With r²SCAN+D4, we obtain for BeCuAlSe3 (Cm) (remark: doubtful: it includes the strain energy of another functional's geometry) an energy of formation of -0.79 eV per atom. With r2SCAN, we obtain for ordered Mg0.2Cd0.8Se (I-4) a volume of 28.3 Å³ per atom.